DFT results

Crystal & Case & Functional & Remark & Core-level Hf 4f7/2 binding-energy shift (relative to the substrate's own line) [eV] \\
\hline
clean m-HfO$_2$(-111) & surface Hf atom (bonded to 5 O, and to F of the adsorbate; 1.0 Å below the adsorbate-free surface's top heavy atom) beside the adsorbed product of the step MoF6 → MoF5* + F*, adsorbed at an areal density of 0.76/nm² & HSE06 ΔSCF on r2SCAN+rVV10 geometries & its lab check passed, but had no case like this; the product may have lower forms; less sure for a transition metal in a compound & 0.60 \\